First-principles data

Q: What does WC give for the point defect Cu_Cr in rhombohedral Hf2Mo3Cr (R-3m, rhombohedral) (1/4 substitution)?
A: The electronic density of states near the Fermi level (within about 0.4 eV) is 0.775 states/eV per atom.

Q: What does PBEsol give for tetragonal BaRhB (P4/nmm, tetragonal)?
A: The theoretical energy band gap is 0.00 eV.

Task: estimate the MS2 result for monoclinic AsSeCl (P21/m, monoclinic) (remark: doubtful: it includes the strain energy of another functional's geometry).
Answer: formation energy from the elements -0.37 eV per atom

Q: What does optB88-vdW give for tetragonal Sc2SnS4 (P4/mmm, tetragonal)?
A: The electronic density of states near the Fermi level (within about 0.4 eV) is 0.307 states/eV per atom.

Q: What does r2SCAN give for the point defect H_i (q = 0) in tetragonal SrPtGa6 (P4/mmm, tetragonal) (32-atom supercell, elemental reference states)?
A: The ΔE_f is 0.52 eV.

Q: What does PBEsol give for the (110) surface of ZrTiSi4 (Pmma) (7.6 Å film)?
A: The electron work function is 4.17 eV.

Q: What does MS2 give for HfZrTi4N6 (Cm) (remark: doubtful: it includes the strain energy of another functional's geometry)?
A: The E_mix (ref. HfTi2N3 and ZrTi2N3, both C2/m) is 0.750 meV per atom.

Q: What does SOGGA give for a (110) film of YAlSi (about 7 Å thick (on the ordered crystal's own axes))?
A: The electron work function is 3.93 eV.

Q: What does HSE06 give for a (010) film of Ca6Pd5Ag (about 15 Å thick ({110} on the underlying cubic axes))?
A: The theoretical energy band gap is 0.00 eV.

Task: estimate the rMS-RPBEl result for T′-La2CuO4.
Answer: electronic density of states near the Fermi level (within about 0.4 eV) 0.141 states/eV per atom

Task: estimate the SCAN+rVV10 result for the point defect Te_Sb in orthorhombic Ga5AlP4Sb2 (Pmm2, orthorhombic) (1/8 substitution) (remark: doubtful: it includes the strain energy of another functional's geometry).
Answer: ΔE_sub 0.45 eV

Task: estimate the HSE06 result for a (110)-oriented surface of tetragonal Fe3Co2 (P4/mmm, tetragonal) (5.9 Å thin film) (remark: doubtful: it includes the strain energy of another functional's geometry).
Answer: surface energy 2.52 J m-2

Q: What does PET-OMat-S+D3(BJ) (machine-learned potential) give for orthorhombic In3GaSe3S (Pmc21, orthorhombic)?
A: The minimum optical phonon frequency ω_min at the Γ point (imaginary modes negative) is 17.50 cm⁻¹.

Q: What does M11-L give for 2H-Ag?
A: The electronic density of states near the Fermi level (within about 0.4 eV) is 0.275 states/eV per atom.

Task: estimate the PBEsol result for the point defect Au_Hg in zinc-blende HgS (1/27 substitution).
Answer: ΔE_sub 1.12 eV

Task: estimate the HSE06 result for the point defect Cu_Pt in orthorhombic Ca2PtAu (Amm2, orthorhombic) (1/6 substitution).
Answer: ΔE_sub 1.39 eV

Q: What does HSE06 give for Hf3Si (Pm-3m) (remark: doubtful: it includes the strain energy of another functional's geometry)?
A: The formation energy from the elements is -0.25 eV per atom.

Q: What does r2SCAN+rVV10 give for monoclinic Ge2SbSe3 (P21/m, monoclinic)?
A: The mean atomic volume is 25.9 A^3/atom.

Task: estimate the r2SCAN result for the point defect V_Zn (q = 0) in hexagonal Rh3Zn (P63/mmc, hexagonal) (24-site supercell).
Answer: electronic density of states near the Fermi level (within about 0.4 eV) 1.269 states/eV per atom

Task: estimate the optB88-vdW result for the point defect V_Se (q = 0) (site 2 of 3) in monoclinic HfTiSe3Te (Pm, monoclinic) (24-atom supercell, elemental reference states) (remark: doubtful: it includes the strain energy of another functional's geometry).
Answer: ΔE_f 2.91 eV

Task: estimate the HSE06+D3 result for triclinic Y6C3Br4Cl2 (P-1, triclinic).
Answer: ρ 4.537 g cm⁻³, mean nearest-neighbour distance 2.647 angstrom, a-axis lattice constant 6.447 angstrom, b-axis lattice constant 6.449 angstrom, unit cell dimension c 10.01 angstrom and Br–neighbour distance averaged over the 3 closest atoms 2.889 angstrom

Q: What does r2SCAN+D3(BJ)-ATM give for a (100)-oriented surface of tetragonal NaBTiO4 (I-4, tetragonal) (4.9 Å thin film)?
A: The theoretical energy band gap is 4.36 eV.

Q: What does AM05 give for the point defect C_Al (q = 0) (site 1 of 2) in monoclinic Hf4Nb2Al3C3 (C2/c, monoclinic) (24-site supercell)?
A: The electronic density of states near the Fermi level (within about 0.4 eV) is 0.370 states/eV per atom.

Task: estimate the HSE06 result for a (10-11)-oriented surface of rhombohedral YTi6Sn4 (R-3m, rhombohedral) (4.8 Å thin film).
Answer: electron work function 4.09 eV